First-principles data

Measurements on unstrained CdS (wurtzite, P63mc) find a band gap of 2.42 eV (at Γ).
Q: What does GGA-PBEsol give for wurtzite CdS [P63mc] (+1.5% biaxial strain in the (0001) plane)?
A: The theoretical bandgap is 1.07 eV.

Q: What does B1WC give for MgBi2F8 (magnesium bismuth fluoride) [C2/m, no. 12]?
A: The theoretical bandgap is 6.28 eV.

Q: What does HSE give for Rb4SSe [R-3m, no. 166]?
A: The theoretical bandgap is 2.76 eV.

Task: estimate the r²SCAN result for ScInN2 (scandium indium nitride) [P4/nmm, no. 129] (biaxial ε∥ = +0.75%, (001) plane).
Answer: theoretical bandgap 0.92 eV

Task: estimate the r²SCAN result for ScAl2N3 (scandium aluminum nitride) [I-4m2, no. 119] ([100] axis strained uniaxially by -2.25%).
Answer: theoretical bandgap 2.77 eV

Q: What does DD-RSH-CAM give for CsLiCu2Br4 (cesium lithium copper bromide) [I222, no. 23] ([100] axis strained uniaxially by -0.5%) (remark: doubtful: the differences between the cells may be largely numerical noise or rounding)?
A: The theoretical bandgap is 5.87 eV.

Q: What does HSE12s give for intermetallic Hf2PtNi [Amm2, no. 38]?
A: The theoretical bandgap is 0.00 eV.

Q: What does HSE give for ZnSnCl6 [R-3]?
A: The theoretical bandgap is 3.15 eV.